Crystal  System  Theory  Remark  Result
a shorted capacitor of wurtzite Al0.67Sc0.33N (0001) between W(110) electrodes  8 cation planes thick, ordered alloy with zigzag chains of the rarer cation, bcc W strained to fit the film, abrupt single-domain model, with 2/3 N added for each outermost cation at its top interface, polarized toward the top interface  LDA on r2SCAN+rVV10 geometries  not checked against measurements; includes any change in the interface's reconstruction  energy change from the stoichiometric interface (relative to N2 at 0 K, uncorrected) -2.42 eV per N added
aqueous-phase HF2⁻ attack cleaving the B–O linkage of a B(OH)2-OSi(OH)3 cluster representing borosilicate glass  etchant at 1 mol/L, no additional explicit waters, associative path  ωB97M-V/C-PCM//B3LYP-D4  this method missed its lab check; the change with temperature is unreliable; with so few waters the barrier may be far off  log10 of the Eyring rate per bond in s⁻¹ (80 °C, 1 mol/L of etchant) 4.5